{"formula": "bare Ir(111) slab", "case": "surface Ir atom (bonded to H and 9 Ir; level with the adsorbate-free surface's top heavy atom) beside the adsorbed product of the step Me* → CH2* + H* (earlier: Me is adsorbed alone), coverage 0.98 per nm²", "xc": "r2SCAN ΔSCF on r2SCAN+rVV10 geometries", "remark": "the product may have lower forms", "core-level Ir 4f7/2 binding energy (from the Fermi level, calibrated to one measured line) [eV]": 60.36, "core-level Ir 4f7/2 binding-energy shift (relative to the substrate's own line) [eV]": -0.45, "initial-state part of the Ir 4f7/2 shift (relative to the substrate's own line) [eV]": -0.47, "final-state (screening) part of the Ir 4f7/2 shift (relative to the substrate's own line) [eV]": 0.02}